Calculated properties

With DFT-r2SCAN, we obtain for an O atom (bonded to 2 In and 1 Zn; 3.61 Å from the defect) at an O vacancy holding one H (charge -1; as H on metal; the missing O was bonded to 3 In and 1 Ga; nearest metals In at 2.1 Å, In at 2.3 Å, Ga at 2.4 Å, In at 2.6 Å and Ga at 3.7 Å) in InGaZnO4 in the amorphous phase (remark: not checked against measurements; a learned potential made the glass; metals trap two of the electrons, and in HSE06 such forms are almost never as stable as charge +1; without the cell's charged background, about 0.2 eV higher per unit of positive charge; with the core hole its sign may differ) an O 1s binding energy shift in the initial-state approximation, relative to the O mean in the pristine film of -0.42 eV and an initial-state contribution to the O 1s binding energy shift, referenced to the same atom with no defect present of -0.01 eV.
With DFT-r2SCAN, we obtain for an O atom (neighbours Ga at 1.83 Å (which has 4 O), In at 2.12 Å (6 O), In at 2.18 Å (6 O)) in amorphous indium gallium oxide with an atomic In:Ga ratio of 2:1 (pristine, quenched model 1) (remark: not checked against measurements; a learned potential made the glass) an O 1s binding energy shift in the initial-state approximation, relative to the O mean in the pristine film of -0.36 eV.
With DFT-r2SCAN, we obtain for an O atom (bonded to 2 In and 1 Zn; 2.87 Å from the defect) at an O vacancy (charge 0; the missing O was bonded to 4 In; nearest metals In at 1.7 Å, In at 2.2 Å, In at 2.3 Å, In at 2.6 Å and Zn at 3.1 Å) in amorphous indium zinc oxide with an atomic In:Zn ratio of 1:1 (remark: not checked against measurements; a learned potential made the glass; includes a lasting rearrangement of the glass; with the core hole its sign may differ) an O 1s binding energy shift in the initial-state approximation, relative to the O mean in the pristine film of -0.59 eV and an initial-state contribution to the O 1s binding energy shift, referenced to the same atom with no defect present of -0.11 eV.
Calculations on an O atom (bonded to 2 In and 1 Ga; 3.20 Å from the defect) at interstitial H (charge -1; as H on metal; nearest metals Ga at 1.6 Å, In at 2.5 Å, Zn at 3.3 Å, Zn at 3.3 Å and In at 3.3 Å) in a-InGaZnO (In:Ga:Zn = 2:2:1) with DFT-r2SCAN (remark: not checked against measurements; a learned potential made the glass; usually not the lowest form at this charge; without the cell's charged background, about 0.2 eV higher per unit of positive charge; with the core hole its sign may differ) yield an O 1s binding energy shift in the initial-state approximation, relative to the O mean in the pristine film of 0.26 eV and an initial-state contribution to the O 1s binding energy shift, referenced to the same atom with no defect present of 0.00 eV.
With DFT-r2SCAN, we obtain for an O atom (bonded to 2 In and 1 Ga; 2.79 Å from the defect) at an O vacancy holding one H (charge +1; as H on metal; the missing O was bonded to 3 In and 1 Ga; nearest metals In at 2.2 Å, In at 2.2 Å, In at 2.3 Å, Ga at 2.4 Å and In at 3.1 Å) in a-InGaZnO (In:Ga:Zn = 4:1:1) (remark: not checked against measurements; a learned potential made the glass; without the cell's charged background, about 0.2 eV higher per unit of positive charge; with the core hole its sign may differ) an O 1s binding energy shift in the initial-state approximation, relative to the O mean in the pristine film of 0.56 eV and an initial-state contribution to the O 1s binding energy shift, referenced to the same atom with no defect present of 0.39 eV.
Calculations on an O atom (bonded to 1 Ga and 2 Zn; 3.35 Å from the defect) at interstitial H (charge -1; as a hydroxyl; nearest metals Zn at 2.3 Å, Zn at 2.4 Å, Ga at 2.4 Å, Zn at 2.7 Å and Zn at 2.9 Å) in amorphous In-Ga-Zn oxide (In:Ga:Zn = 1:3:6) with DFT-r2SCAN (remark: not checked against measurements; a learned potential made the glass; metals trap two of the electrons, and in HSE06 such forms are almost never as stable as charge +1; without the cell's charged background, about 0.2 eV higher per unit of positive charge; with the core hole its sign may differ) yield an O 1s binding energy shift in the initial-state approximation, relative to the O mean in the pristine film of -0.27 eV and an initial-state contribution to the O 1s binding energy shift, referenced to the same atom with no defect present of 0.08 eV.
Calculations on an O atom (bonded to 3 In; to 4 In without the defect; 3.66 Å from the defect) at an O vacancy holding two H (charge +2; as one H on metal and a hydroxyl; the missing O was bonded to 4 In; nearest metals In at 2.1 Å, In at 2.5 Å, In at 2.8 Å, In at 2.9 Å and In at 3.5 Å) in In2O3 in the amorphous phase with DFT-r2SCAN (remark: not checked against measurements; a learned potential made the glass; without the cell's charged background, about 0.2 eV higher per unit of positive charge; with the core hole its sign may differ) yield an O 1s binding energy shift in the initial-state approximation, relative to the O mean in the pristine film of 0.40 eV and an initial-state contribution to the O 1s binding energy shift, referenced to the same atom with no defect present of 0.34 eV.
Calculations on an O atom (bonded to 1 In, 1 Ga and 1 Zn; 3.44 Å from the defect) at interstitial H (charge +1; as a hydroxyl; nearest metals In at 2.6 Å, In at 2.6 Å, In at 3.0 Å, Ga at 3.2 Å and In at 3.8 Å) in a-InGaZnO (In:Ga:Zn = 3:1:1) with DFT-r2SCAN (remark: not checked against measurements; a learned potential made the glass; without the cell's charged background, about 0.2 eV higher per unit of positive charge; with the core hole its sign may differ) yield an O 1s binding energy shift in the initial-state approximation, relative to the O mean in the pristine film of 0.38 eV and an initial-state contribution to the O 1s binding energy shift, referenced to the same atom with no defect present of 0.00 eV.
Calculations on an O atom (bonded to 1 In and 3 Zn; to 2 In and 2 Zn without the defect; 1.89 Å from the defect) at an O vacancy holding one H (charge -1; as H on metal; the missing O was bonded to 2 In and 2 Zn; nearest metals Zn at 1.9 Å, Zn at 2.0 Å, In at 2.2 Å, In at 2.4 Å and Zn at 3.3 Å) in amorphous indium zinc oxide with an atomic In:Zn ratio of 1:2 with DFT-r2SCAN (remark: not checked against measurements; a learned potential made the glass; it may ionize in a larger cell; metals trap two of the electrons, and in HSE06 such forms are almost never as stable as charge +1; without the cell's charged background, about 0.2 eV higher per unit of positive charge; with the core hole its sign may differ) yield an O 1s binding energy shift in the initial-state approximation, relative to the O mean in the pristine film of 0.09 eV and an initial-state contribution to the O 1s binding energy shift, referenced to the same atom with no defect present of 0.15 eV.
With DFT-r2SCAN, we obtain for an O atom (bonded to 1 Ga and 2 Zn; 3.57 Å from the defect) at an O vacancy holding two H (charge +2; as one H on metal and a hydroxyl; the missing O was bonded to 1 In and 3 Zn; nearest metals Zn at 2.0 Å, Zn at 2.0 Å, In at 2.1 Å, Zn at 2.4 Å and Zn at 3.6 Å) in a-InGaZnO (In:Ga:Zn = 1:1:2) (remark: not checked against measurements; a learned potential made the glass; without the cell's charged background, about 0.2 eV higher per unit of positive charge; with the core hole its sign may differ) an O 1s binding energy shift in the initial-state approximation, relative to the O mean in the pristine film of 0.21 eV and an initial-state contribution to the O 1s binding energy shift, referenced to the same atom with no defect present of 0.24 eV.
Calculations on an O atom (bonded to 1 In and 2 Ga; 3.51 Å from the defect) at interstitial H (charge +1; as a hydroxyl; nearest metals Ga at 2.5 Å, In at 2.7 Å, Ga at 2.9 Å, Ga at 3.2 Å and In at 3.2 Å) in amorphous indium gallium oxide with an atomic In:Ga ratio of 3:1 with DFT-r2SCAN (remark: not checked against measurements; a learned potential made the glass; without the cell's charged background, about 0.2 eV higher per unit of positive charge; with the core hole its sign may differ) yield an O 1s binding energy shift in the initial-state approximation, relative to the O mean in the pristine film of -0.07 eV and an initial-state contribution to the O 1s binding energy shift, referenced to the same atom with no defect present of 0.14 eV.
Calculations on an O atom (bonded to 3 Ga; 2.50 Å from the defect) at an O vacancy (charge +2; the missing O was bonded to 2 Ga and 1 Zn; nearest metals Zn at 2.2 Å, Ga at 2.3 Å, Ga at 2.3 Å, Ga at 3.0 Å and Ga at 3.2 Å) in a-InGaZnO (In:Ga:Zn = 1:2:1) with DFT-r2SCAN (remark: not checked against measurements; a learned potential made the glass; without the cell's charged background, about 0.2 eV higher per unit of positive charge; with the core hole its sign may differ) yield an O 1s binding energy shift in the initial-state approximation, relative to the O mean in the pristine film of 0.41 eV and an initial-state contribution to the O 1s binding energy shift, referenced to the same atom with no defect present of 0.55 eV.
Calculations on an O atom (bonded to 1 In and 2 Ga; 3.20 Å from the defect) at an O vacancy holding one H (charge +1; as H on metal; the missing O was bonded to 2 In and 1 Ga; nearest metals Ga at 1.7 Å, In at 2.1 Å, In at 3.3 Å, In at 3.5 Å and Ga at 3.6 Å) in amorphous In-Ga-Zn oxide (In:Ga:Zn = 2:3:1) with DFT-r2SCAN (remark: not checked against measurements; a learned potential made the glass; without the cell's charged background, about 0.2 eV higher per unit of positive charge; with the core hole its sign may differ) yield an O 1s binding energy shift in the initial-state approximation, relative to the O mean in the pristine film of 0.04 eV and an initial-state contribution to the O 1s binding energy shift, referenced to the same atom with no defect present of 0.30 eV.
With DFT-r2SCAN, we obtain for an O atom (bonded to 1 In and 2 Ga; 2.98 Å from the defect) at an O vacancy holding one H (charge -1; as H on metal; the missing O was bonded to 1 Ga and 3 Zn; nearest metals Ga at 1.6 Å, Zn at 1.6 Å, Ga at 2.0 Å, Ga at 3.2 Å and Ga at 3.3 Å) in a-InGaZnO (In:Ga:Zn = 1:3:2) (remark: not checked against measurements; a learned potential made the glass; it may ionize in a larger cell; metals trap two of the electrons, and in HSE06 such forms are almost never as stable as charge +1; without the cell's charged background, about 0.2 eV higher per unit of positive charge; with the core hole its sign may differ) an O 1s binding energy shift in the initial-state approximation, relative to the O mean in the pristine film of 0.12 eV and an initial-state contribution to the O 1s binding energy shift, referenced to the same atom with no defect present of 0.11 eV.
Calculations on an O atom (bonded to 4 Zn; 3.24 Å from the defect) at an O vacancy holding two H (charge 0; as two H on metals; the missing O was bonded to 2 Ga and 1 Zn; nearest metals Ga at 1.8 Å, Zn at 1.9 Å, Ga at 2.2 Å, Zn at 3.2 Å and Ga at 3.2 Å) in amorphous gallium zinc oxide with an atomic Ga:Zn ratio of 1:1 with DFT-r2SCAN (remark: not checked against measurements; a learned potential made the glass; with the core hole its sign may differ) yield an O 1s binding energy shift in the initial-state approximation, relative to the O mean in the pristine film of -0.09 eV and an initial-state contribution to the O 1s binding energy shift, referenced to the same atom with no defect present of -0.05 eV.
With DFT-r2SCAN, we obtain for an O atom (bonded to 2 In and 2 Ga; 3.70 Å from the defect) at an O vacancy holding one H (charge +1; as H on metal; the missing O was bonded to 3 In and 1 Zn; nearest metals In at 2.1 Å, In at 2.3 Å, Zn at 2.3 Å, In at 2.4 Å and Zn at 3.2 Å) in amorphous In-Ga-Zn oxide (In:Ga:Zn = 4:2:3) (remark: not checked against measurements; a learned potential made the glass; without the cell's charged background, about 0.2 eV higher per unit of positive charge; with the core hole its sign may differ) an O 1s binding energy shift in the initial-state approximation, relative to the O mean in the pristine film of 0.95 eV and an initial-state contribution to the O 1s binding energy shift, referenced to the same atom with no defect present of 0.13 eV.
With DFT-r2SCAN, we obtain for an O atom (bonded to 2 Ga and 1 Zn; 3.96 Å from the defect) at interstitial H (charge -1; as H on metal; nearest metals Ga at 1.6 Å, Ga at 2.5 Å, In at 2.7 Å, Ga at 2.9 Å and Ga at 3.4 Å) in amorphous In-Ga-Zn oxide (In:Ga:Zn = 1:4:1) (remark: not checked against measurements; a learned potential made the glass; usually not the lowest form at this charge; without the cell's charged background, about 0.2 eV higher per unit of positive charge; with the core hole its sign may differ) an O 1s binding energy shift in the initial-state approximation, relative to the O mean in the pristine film of -0.40 eV and an initial-state contribution to the O 1s binding energy shift, referenced to the same atom with no defect present of -0.08 eV.
With DFT-r2SCAN, we obtain for an O atom (bonded to 2 In and 2 Ga; 3.77 Å from the defect) at an O vacancy holding one H (charge -1; as H on metal; the missing O was bonded to 2 In and 2 Ga; nearest metals Ga at 1.9 Å, Ga at 2.4 Å, In at 2.5 Å, In at 2.6 Å and In at 2.7 Å) in amorphous In-Ga oxide (In:Ga = 1:2) (remark: not checked against measurements; a learned potential made the glass; metals trap two of the electrons, and in HSE06 such forms are almost never as stable as charge +1; without the cell's charged background, about 0.2 eV higher per unit of positive charge; with the core hole its sign may differ) an O 1s binding energy shift in the initial-state approximation, relative to the O mean in the pristine film of 0.02 eV and an initial-state contribution to the O 1s binding energy shift, referenced to the same atom with no defect present of 0.05 eV.
Calculations on an O atom (bonded to 2 In and 2 Zn; 2.74 Å from the defect) at interstitial H (charge -1; as a hydroxyl; nearest metals Zn at 2.3 Å, Zn at 2.4 Å, In at 2.7 Å, In at 2.7 Å and In at 3.1 Å) in a-InGaZnO (In:Ga:Zn = 5:1:6) with DFT-r2SCAN (remark: not checked against measurements; a learned potential made the glass; metals trap two of the electrons, and in HSE06 such forms are almost never as stable as charge +1; includes a lasting rearrangement of the glass; without the cell's charged background, about 0.2 eV higher per unit of positive charge; with the core hole its sign may differ) yield an O 1s binding energy shift in the initial-state approximation, relative to the O mean in the pristine film of 0.23 eV and an initial-state contribution to the O 1s binding energy shift, referenced to the same atom with no defect present of 0.12 eV.
With DFT-r2SCAN, we obtain for an O atom (bonded to 3 In and 1 Zn; 2.80 Å from the defect) at an O vacancy (charge 0; the missing O was bonded to 4 In; nearest metals In at 1.7 Å, In at 1.9 Å, In at 2.1 Å, In at 2.6 Å and Zn at 3.2 Å) in a-InGaZnO (In:Ga:Zn = 5:1:3) (remark: not checked against measurements; a learned potential made the glass; it may ionize in a larger cell; with the core hole its sign may differ) an O 1s binding energy shift in the initial-state approximation, relative to the O mean in the pristine film of 0.13 eV and an initial-state contribution to the O 1s binding energy shift, referenced to the same atom with no defect present of 0.03 eV.
Calculations on an O atom (bonded to 4 In; 3.96 Å from the defect) at interstitial H (charge +1; as a hydroxyl; nearest metals Zn at 2.5 Å, In at 2.5 Å, In at 2.6 Å, Ga at 2.7 Å and In at 3.1 Å) in a-InGaZnO (In:Ga:Zn = 2:1:1) with DFT-r2SCAN (remark: not checked against measurements; a learned potential made the glass; without the cell's charged background, about 0.2 eV higher per unit of positive charge; with the core hole its sign may differ) yield an O 1s binding energy shift in the initial-state approximation, relative to the O mean in the pristine film of 0.50 eV and an initial-state contribution to the O 1s binding energy shift, referenced to the same atom with no defect present of 0.17 eV.
With DFT-r2SCAN, we obtain for an O atom (neighbours Ga at 1.83 Å (which has 4 O), Zn at 1.95 Å (4 O), Zn at 2.04 Å (4 O), Zn at 2.10 Å (5 O)) in amorphous gallium zinc oxide with an atomic Ga:Zn ratio of 1:5 (pristine, quenched model 2) (remark: not checked against measurements; a learned potential made the glass) an O 1s binding energy shift in the initial-state approximation, relative to the O mean in the pristine film of 0.01 eV.
Calculations on an O atom (bonded to 3 Ga; 3.08 Å from the defect) at interstitial H (charge -1; as H on metal; nearest metals Ga at 1.6 Å, Ga at 2.4 Å, Ga at 2.9 Å, Ga at 3.0 Å and Zn at 3.1 Å) in amorphous gallium zinc oxide with an atomic Ga:Zn ratio of 5:1 with DFT-r2SCAN (remark: not checked against measurements; a learned potential made the glass; usually not the lowest form at this charge; without the cell's charged background, about 0.2 eV higher per unit of positive charge; with the core hole its sign may differ) yield an O 1s binding energy shift in the initial-state approximation, relative to the O mean in the pristine film of -0.04 eV and an initial-state contribution to the O 1s binding energy shift, referenced to the same atom with no defect present of -0.37 eV.